* Cl adatom on CO-precovered, Si-terminated CoSi₂(111) (3.6 CO per nm²), A = 1.12 nm²: rev-vdW-DF2 shortest bond from adsorbate Cl to surface Si 2.11 Å